First-principles data

Compound	Space group	System	Method	Remark	Result
reaction Ru(C2H5)Cp(CO)2* + O* → Ru(cyclo[CCHCHCHCH])(C2H5)(CO)2* + OH* on Ru(10-11)	-	-	rev-vdW-DF2	this method puts whole depositions too far uphill; a ligand is bound by another atom than usual; a pose with a barely broken bond is lower	ΔE_rxn (species adsorbed separately) -0.81 eV
4H-SiC	P6₃mc	Ni on the Si site (NiSi), 4H polytype, charge -2, spin 1, on the hexagonal site of Si, about C3v symmetry, nucleus: Si with 4 C at 1.82 to 1.91 Å, 3.1 Å from the atom with the most spin, mean of 3 alike	DD-PBE0 on HSE06 geometries	the isotropic part lacks core polarization	²⁹Si isotropic hyperfine coupling constant 3.93 MHz; silicon-29 dipolar hyperfine coupling constant (A∥ − A_iso)/2 -0.63 MHz
reaction Ge(CF₃)(g) + e⁻ → Ge⁺(g) + CF₃(g) + 2e⁻	-	-	ωB97M-V//ωB97X-D3(BJ)	not checked against measurements	thermochemical reaction threshold ΔE(0 K) 10.29 eV
Cu(111) with 1.1 Cl per nm² on its terrace	-	etch step *CuCl + *Cl → CuCl2(g) (the Cu is an adatom, and takes Cl from the terrace), 0.88 nm² cell	RPBE//r2SCAN+rVV10	not checked against measurements	reaction energy to the adsorbed products, before desorption -0.27 eV
diamond cubic Si	-	F-As pair (Fᵢ–As(Si)), charge +1, spin 1/2, about Cs symmetry	HSE06 hybrid DFT	this charge is never the stable one; probably depends on the cell's size	total arsenic spin population 0.05 electrons; total fluorine spin population 0.02 electrons; total silicon spin population 0.93 electrons
the aqueous cleavage of the Ga-P bond of Ga(OH)2(H2O)-PH2 (a cluster model of GaP) by acid hydrolysis with H3O⁺	-	4 further explicit waters, etchant at 1 mol/L, hydrolysis	LC-ωPBE-D3(BJ)/SMD//B3LYP-D4	this method missed its lab check; includes the metal's uptake of water; the metal may hold too few waters	G(reactant complex) − G(separated reactants) at 25 °C -20.0 kJ/mol; Gibbs energy at 25 °C of the hydrogen-transfer transition state TS1 with respect to the infinitely separated reactants 34.5 kJ/mol; free energy ΔG of the uncleaved intermediate (no group other than water added to the metal) measured from the separate reactants at 25 °C -10.0 kJ/mol; Gibbs free energy of the product complex relative to the separated reactants at 25 °C -24.5 kJ/mol
Al(pentane-2,4-dionato)I2 adsorbate on RhAl(110) with mixed Al/Rh termination	-	acac: acetylacetonate	detailed balance with unit sticking on r2SCAN+rVV10//rev-vdW-DF2	the same calculation in rev-vdW-DF2 missed its lab check on binding energies; an adsorbate has partly split; some starts fell apart, so it may be short-lived	base-10 logarithm of the desorption rate constant in s⁻¹ at 200 °C -18.1; base-10 logarithm of the desorption rate constant in s⁻¹ at 300 °C -11.8; base-10 logarithm of the desorption rate constant in s⁻¹ at 400 °C -7.5
amorphous SiO₂ surface with an OH density of 4.1 nm⁻²	-	reaction O-[C3H9Si]* + MoO2Cl2 → O-MoO2Cl* + [C3H9Si]Cl at a full inhibitor layer of hexamethyldisilazane (bound by SiMe3(NHSiMe3) + H* → SiC3H9* + SiC3H11N; 2.8 per nm²), less one molecule per cell,, 1.45 nm² cell	HSE06-D3(BJ)//r2SCAN+rVV10	not checked against measurements; one patch of a glass that a learned potential made; the slab has a lower form	ΔE‡ relative to the separated reactants 0.97 eV; activation barrier relative to the adsorbed state 1.64 eV; reaction energy from the separated reactants to the adsorbed products -0.45 eV; reaction energy between isolated reactants and isolated products 0.24 eV
gaseous Al(iBu)	-	name: isobutylaluminium	ωB97M-V//ωB97X-D3(BJ)	-	E(cation, optimized) − E(cation, neutral geometry) -0.17 eV
acid hydrolysis of the In–Sb bond in the InSb cluster model In(OH)₂(H₂O)-SbH₂ by aqueous H₃O⁺	-	3 further explicit waters, etchant at 1 mol/L, hydrolysis	ωB97M-V/SMD//B3LYP-D4	this method missed its lab check; includes the metal's uptake of water; the metal may hold too few waters	G(reactant complex) − G(separated reactants) at 25 °C -34.6 kJ/mol; Gibbs energy of the first transition state relative to the separated reactants (3 H transfers, 25 °C) 90.1 kJ/mol; free energy ΔG of the uncleaved intermediate (no group other than water added to the metal) measured from the separate reactants at 25 °C 39.2 kJ/mol; ΔG‡(TS2) with respect to the separated reactants for In–Sb bond scission at 25 °C 59.1 kJ/mol; Gibbs free energy of the product complex relative to the separated reactants at 25 °C 31.3 kJ/mol
clean W(110)	-	full inhibitor layer of octylphosphonic acid (bound by OctPO3H2 → PC8H18O3* + ½ H2), 1.48 nm² cell, 5.4 molecules per nm²	r2SCAN+rVV10	its electronic state is in doubt	maximum pinhole diameter after loss of the most weakly bound molecule 0.0 Å
the gas-phase dissociative electron attachment e⁻ + Ti(SiH3)(OMe)3 → Ti(OMe)3 + SiH3⁻	-	-	B2GP-PLYP-D3(BJ)//ωB97X-D3(BJ)	not checked against measurements	thermochemical reaction threshold ΔE(0 K) 0.94 eV